| compound | space group | system | theory | remark | result |
|---|---|---|---|---|---|
| SiHCl3* on C6H6-precovered Si-terminated t-MoSi2(112) (1.8 C6H6 per nm²) | - | 1.65 nm² surface supercell | RPBE//rev-vdW-DF2 | the same calculation in rev-vdW-DF2 missed its lab check on clean surfaces; the clean surface's cell may differ in width | coverage-induced change in adsorption energy from the clean surface (positive if weaker) 0.01 eV |
| 2H-stacked WS2 (P63/mmc) in which vanadium substitutes for 3.12% of the tungsten atoms (impurity density 5.7×10²⁰ cm⁻³) | - | bulk layered host at its undoped r2SCAN+rVV10 lattice constants, regularly spaced neutral dopants, without spin-orbit effects | r²SCAN on r²SCAN+rVV10 geometries | the same calculation in HSE06 missed its lab check | m_opt (pristine host, rigid-band model, equal hole density) 0.765 m_0; bare plasma frequency ω_p of the pristine host under rigid-band p-type doping to the same carrier density 1.02 eV |
| interstitial O near the interface of monoclinic HfO2(001) on amorphous SiO2 | - | 5.1 Å into the monoclinic HfO2 from interface 2, bonded to 3 Hf + 1 O at charge +2, bonded to 3 Hf at charge -2, Fermi level at the VBM of monoclinic HfO2, against O2 molecules | DFT (r2SCAN) | one site in one model; the defect moves or rebonds away from this site; not checked against measurements | E^f (q = 0) 1.32 eV; E^f (q = -1) 2.45 eV; E^f (q = -2) 3.35 eV |
| bare monoclinic ZrO2(001) | - | ordered monolayer of the carboxylic acid C11H5F17O2 (R-COOH → RCOO* + H*, R = 1H,1H,2H,2H-perfluorodecyl, H* on a surface anion), 2.48 molecules per nm², 2 per cell | BEEF-vdW on rev-vdW-DF2 geometries | this kind of calculation missed its lab check; such changes were mostly too negative; the surface may rebuild to a lower form; includes a rearrangement of the surface | work function shift ΔΦ on coating (vacuum-level step, excluding band bending) -0.32 eV |
| SiCl4* → SiCl3* + Cl* on Co/Si-terminated CoSi(100) with 1.3 iPr-amd per nm² | - | 1.56 nm² cell, iPr-amd: N,N'-diisopropylacetamidinate | harmonic transition-state theory on r²SCAN+rVV10//rev-vdW-DF2 | the same calculation in rev-vdW-DF2 missed its lab check on clean surfaces' barriers; DFT didn't follow the whole path; the slab's lower magnetic state isn't used; may be too fast, as any rise to the separated fragments isn't counted | log10 k_f(200 °C) in s⁻¹ 6.5; log10 k_f(300 °C) in s⁻¹ 7.6; log10 k_f(400 °C) in s⁻¹ 8.3 |
| SiO2 (amorphous, 4.1 surface F per nm²) | - | surface F atom (bonded to Si, and to Zr of the adsorbate; 0.5 Å below the adsorbate-free surface's top heavy atom) beside intact adsorbed ZrCl4, surface coverage 0.69 nm⁻² | r²SCAN on r²SCAN+rVV10 geometries | one small patch, and a learned potential made the glass; the surface is metastable, as it has a lower form | ground-state Bader charge of F -0.85 e; net Bader charge of the core-ionized fluorine atom, core-hole charge included -0.03 e |
| amorphous ternary oxide containing indium and gallium in a mole ratio of 2 to 1 | - | In atom (bonded to 5 O at 2.07 to 2.53 Å), melt-quench model no. 4, without defects | r²SCAN with semicore states | such values missed their lab check, which had only other elements; a learned potential made the glass | nuclear quadrupole interaction constant C_Q(¹¹⁵In) 142 MHz |
| amorphous indium gallium zinc oxide with an atomic ratio of In:Ga:Zn = 2:1:2 | - | In atom (with a share of the trapped electrons; neighbours O at 2.08, 2.15, 2.32, 2.33 and 2.47 Å; nearest metal In at 3.04 Å; 1.84 Å from the defect) at an O vacancy with one H 2.3 Å away (charge -1; as H on metal; the missing O was bonded to 2 In and 1 Zn; the metals nearest to the vacant site are In at 1.6 Å, In at 1.8 Å, Zn at 2.3 Å, Zn at 2.8 Å and Zn at 3.3 Å) | HSE06 on r²SCAN geometries | such values missed their lab check, which had only other elements; a learned potential made the glass; metals trap two of the electrons, and in HSE06 such forms are almost never as stable as charge +1 | nuclear quadrupole interaction constant C_Q(¹¹⁵In) -302 MHz; EFG tensor asymmetry 0.48 |
| Al7 N8 Sc1 | Cm | Ir substitutional on Sc (IrSc), ordered phase of the alloy | r²SCAN with HSE06 band edges | a charge may not be stable | lowest stable net charge -4 e |
| gas-phase reaction WCl6 + CH3SH → W(CH3S)Cl5 + HCl | - | - | transition-state theory with Eckart tunneling on ωB97M-V//ωB97X-D3(BJ) (ωB97X-V for some structures) | this method missed its lab check on rates | log10 of the reaction efficiency k/k_coll at 100 °C in the high-pressure limit -16.5; log10 of the reaction efficiency k/k_coll at 200 °C in the high-pressure limit -14.0; log10 of the reaction efficiency k/k_coll at 300 °C in the high-pressure limit -12.3; log10 of the reaction efficiency k/k_coll at 400 °C in the high-pressure limit -11.1 |
| α-alumina | - | Al-site vacancy adjacent to a Ca substitutional on Al (VAl–CaAl), charge -3, spin 1/2, about C1 symmetry, nucleus: Al with 6 O at 1.82 to 1.97 Å, 3.86 Å from the atom with the most spin | PBEsol on HSE06 geometries | the isotropic part lacks core polarization | isotropic component of the aluminum-27 hyperfine interaction 14.1 MHz; ²⁷Al anisotropic hyperfine constant b (A∥ = a + 2b) 3.99 MHz |
| one Pb atom on free-standing monolayer 1H-MoTe2 with one Te vacancy in the upper face | - | - | HSE06+rVV10 on r²SCAN+rVV10 geometries | not checked against measurements; assumes that the spin changes freely | ΔE‡ for downward passage through the sheet, relative to the landing site on the upper face 4.81 eV; energy barrier for penetration through the sheet from below, measured from the landing site 2.30 eV |
| amorphous indium gallium zinc oxide with an atomic ratio of In:Ga:Zn = 10:1:1 | - | Zn atom (bonded to 4 O; 3.25 Å from the defect) at an O vacancy with one H 3.3 Å away (charge -1; as H on metal; the missing O was bonded to 2 Ga and 1 Zn; the metals nearest to the vacant site are Ga at 1.6 Å, In at 2.0 Å, Ga at 2.2 Å, Zn at 3.3 Å and In at 3.7 Å) | DFT (r2SCAN) | not checked against measurements; a learned potential made the glass; it may ionize in a larger cell; metals trap two of the electrons, and in HSE06 such forms are almost never as stable as charge +1; includes a lasting rearrangement of the glass; without the cell's charged background, about 0.2 eV higher per unit of positive charge; with the core hole its sign may differ | initial-state Zn 1s core-level binding energy shift relative to the Zn average in the defect-free film 0.25 eV; initial-state Zn 1s core-level binding energy shift relative to the same atom in the defect-free structure -0.15 eV |
| amorphous ternary oxide containing gallium and zinc in a mole ratio of 5 to 1 | - | Ga atom (bonded to 4 O; 3.44 Å from the defect) at an O vacancy (charge +2; the missing O was bonded to 3 Ga; nearest metals Ga at 1.6 Å, Ga at 2.2 Å, Ga at 2.6 Å, Ga at 3.3 Å and Ga at 3.4 Å) | HSE06 on r²SCAN geometries | such values missed their lab check; a learned potential made the glass; includes a lasting rearrangement of the glass | ⁷¹Ga C_Q 11.8 MHz |
| amorphous indium gallium zinc oxide with an atomic ratio of In:Ga:Zn = 1:1:4 | - | Zn atom (bonded to 4 O; 3.48 Å from the defect) at interstitial H (charge +1; as a hydroxyl; nearest metals Zn at 2.4 Å, Ga at 2.4 Å, Zn at 2.6 Å, In at 2.7 Å and Ga at 3.3 Å) | HSE06 on r²SCAN geometries | such values missed their lab check; a learned potential made the glass; includes a lasting rearrangement of the glass | electric quadrupole interaction constant C_Q(⁶⁷Zn) 21.3 MHz |
| WSi2 (C11b), (114)[1-10] symmetric tilt GB, Al on W site | - | solute on the most highly compressed W site, 0.82 nm² of boundary per solute atom | DFT (r2SCAN) | not checked against measurements | ΔE_seg from a substitutional site in bulk WSi2 (negative = attractive) -0.39 eV |
| Re/1H-WS2 free-standing monolayer with two adjacent top-face S monovacancies (one Re atom) | - | - | RPBE on r²SCAN+rVV10 geometries | not checked against measurements; from below, a trap on the path costs more to leave; assumes that the spin changes freely | ΔE‡ for downward passage through the sheet, relative to the landing site on the upper face 3.81 eV; energy barrier for penetration through the sheet from below, measured from the landing site 2.71 eV |
| Ru(EtCp)2 adsorbed on fluorinated anatase TiO2(101), with 5.2 terminal F and 5.2 bridging F per nm² | - | coverage 0.86 per nm², intact | r²SCAN+rVV10 | the gap nearly closes, so it's sensitive to the cell and method | q_ads (Bader, net) 0.68 e; vacuum level shift ΔE_vac due to adsorption -2.36 eV; absolute value of the Hirshfeld magnetic moment on the adsorbate 0.65 μ_B |
| Ce(H2PO4)2(H2O)6⁺ (aq) | - | square antiprismatic, doublet, ligand bound by 2 phosphoryl O, protonated at phosphoryl O ×4; ligand, in any protonation state: phosphate | ωB97M-V/SMD//B3LYP-D4 with no outer waters | - | HOMO eigenvalue -8.875 eV; E(LUMO) (may correspond to a diffuse state) 0.313 eV; implicit solvation energy -504.4 kJ mol⁻¹; dipole moment about the center of mass 24.26 D |
| clean TiN(100) surface | - | O atom (in OS; bonded to S, and to Ti of the surface) of reacted SOCl2 (split into OS (on Ti) and 2 × Cl (on Ti)), surface coverage 0.86 nm⁻² | RPBE ΔSCF on r²SCAN+rVV10 geometries | its lab check passed, but had no case like this; other products may be lower | BE(O 1s) relative to the Fermi edge with single-line experimental calibration 530.50 eV |
| amorphous GeSe | - | reaction Ge-Ge + HF → Ge-F + H-Ge of one molecule with one Ge-Ge bond, at the bond with the lowest transition state found | rev-vdW-DF2 on r²SCAN+rVV10 geometries | barely checked against measurements; a learned potential made the glass; probably about 0.2 eV too low, to judge by coupled cluster on molecules | transition-state energy above the molecule's lowest state beside the bond 0.50 eV |
| Zn_Hf near the a-HfO2/a-InGaZnO4 interface | - | interface 2, depth 2.6 Å into a-HfO2, 6 oxygen neighbors | DFT (r2SCAN) | one site in one model; a metastable level in HSE06; the glass itself may hold the carrier; includes a wider rearrangement of the stack; the same calculation in HSE06 missed its lab check | defect level (0/-1) above E_V of a-InGaZnO4 0.90 eV |
| Al1 Ga3 P4 | P-43m | Ag substitutional on Al (AgAl), ordered phase of the alloy | hybrid DFT (HSE06) | - | d_NN(Ag–P) at q = -2 2.43 Å; magnitude of the Ag displacement from its lattice site for defect charge -2 0.01 Å |
| bare monoclinic HfO2(-111) | - | reaction ZrCp(NMe2)3 → Zr(C5H5)(NMe2)2* + NMe2* (dissociative adsorption), 1.31 nm² cell | ωB97M-V//r²SCAN+rVV10 | r2SCAN+rVV10 missed its lab check on barriers; a more strongly bound state lies off this path | activation energy from the adsorbed state 0.90 eV; maximum uphill energy along the reaction pathway, from any state to any later one 0.90 eV |
| low-density amorphous structure of InGaZnO4 at 5.24 grams per cubic centimetre | - | O atom (neighbours Ga at 1.82 Å (which has 4 O), Zn at 1.99 Å (3 O), In at 2.11 Å (5 O); 3.1 Å from the defect) at an O vacancy with one H 2.5 Å away (charge 0; as H on metal; the missing O was bonded to 1 Ga and 2 Zn; the metals nearest to the vacant site are Ga at 1.7 Å, Zn at 1.8 Å, Zn at 2.2 Å, Ga at 3.5 Å and Zn at 3.6 Å) | LAK on r²SCAN geometries | a learned potential made the glass; this form is never the stable one in HSE06 | l = 0 component of the spin population in the atom's PAW augmentation sphere 0.005 electrons; p contribution to the atom's net spin in its projector augmented-wave (PAW) sphere 0.048 electrons |
| amorphous indium gallium zinc oxide with an atomic ratio of In:Ga:Zn = 2:1:1 | - | Ga atom (bonded to 4 O; 3.36 Å from the defect) at an O vacancy with one H 2.3 Å away (charge -1; as H on metal; the missing O was bonded to 1 In, 1 Ga and 1 Zn; the metals nearest to the vacant site are Ga at 1.6 Å, In at 1.8 Å, Zn at 2.6 Å, Zn at 2.9 Å and Ga at 3.4 Å) | DFT (r2SCAN) | such values missed their lab check; a learned potential made the glass; metals trap two of the electrons, and in HSE06 such forms are almost never as stable as charge +1 | ⁷¹Ga C_Q 17.0 MHz; EFG tensor asymmetry 0.45 |
| amorphous In-Zn oxide (In:Zn = 1:2) | - | Zn atom (bonded to 4 O; 2.24 Å from the defect) at an O vacancy (charge +2; the missing O was bonded to 1 In and 3 Zn; nearest metals Zn at 1.6 Å, Zn at 2.2 Å, Zn at 2.2 Å, In at 3.2 Å and In at 3.3 Å) | LAK on r²SCAN geometries | such values missed their lab check; a learned potential made the glass; includes a lasting rearrangement of the glass | electric quadrupole interaction constant C_Q(⁶⁷Zn) 27.6 MHz |
| amorphous ternary oxide containing gallium and zinc in a mole ratio of 1 to 1 | - | Ga atom (bonded to 4 O at 1.82 to 1.89 Å) (the higher in coupling of 2 such), melt-quench model no. 6, without defects | LAK on r²SCAN geometries | such values missed their lab check; a learned potential made the glass | ⁷¹Ga C_Q 15.7 MHz |
| (10-10) surface of AlN with one OH group bonded to each outermost aluminum and one hydrogen atom to each outermost nitrogen | - | band of the antisymmetric deformation of CH3 bonded to Si (6 modes per cell) at the reacting site after the step O-H* + SiMe3(NMe2) → O-SiMe3* + HNMe2, 0.9 nm² supercell | rev-vdW-DF2 | the product may have lower forms | intensity-weighted ⟨ν̃_harm⟩ 1420 cm⁻¹ |
| a Si dangling bond (backed by three O) with added Br near the interface of SiO2 on Si0.75Ge0.25(001) strained to Si | - | 3.6 Å into the amorphous SiO2 from interface 2 | DFT (r2SCAN) | one site in one model; the site was built around H, so may be tight; a lower structure may be missing; not checked against measurements | E_pass (vs. Br2 molecules, E_F at Si0.75Ge0.25 midgap, exothermic if negative) -3.18 eV; passivation ΔE (exothermic negative) for reaction with HBr giving off 1/2 H2, Fermi level at gap center of Si0.75Ge0.25 -2.64 eV |
| amorphous In2O3 | - | In atom (bonded to 6 O; to 5 O without the defect; 2.61 Å from the defect) at an O vacancy holding two H (charge +2; as one H on metal and a hydroxyl; the missing O was bonded to 4 In; nearest metals In at 2.1 Å, In at 2.1 Å, In at 2.4 Å, In at 2.6 Å and In at 3.5 Å) | DFT (r2SCAN) | such values missed their lab check, which had only other elements; a learned potential made the glass | nuclear quadrupole interaction constant C_Q(¹¹⁵In) -286 MHz; EFG tensor asymmetry 0.30 |
| Al_In near the a-Al2O3/a-In3GaZn2O8 interface | - | interface 1, depth 0.1 Å into a-Al2O3, 5 oxygen neighbors | DFT (r2SCAN) | one site in one model; involves a charge at which the stack's own anions bond to each other; the same calculation in HSE06 missed its lab check | effective correlation energy U_eff at charge state +1 -0.07 eV |